compound; symmetry; system; functional; remark; result
VNbTaN3; P3m1; +3% [0001] uniaxial strain; revPBE; doubtful; density of electronic states g(E) within roughly 0.2 eV on either side of the Fermi level 0.085 states/eV per atom
TlAgLu2; Fm-3m; 1.5 GPa; r2SCAN; -; "density of electronic states g(E) within roughly 0.2 eV on either side of the Fermi level 0.511 states/eV per atom; Fermi velocity averaged over the Fermi surface 4.026 10⁵ m/s"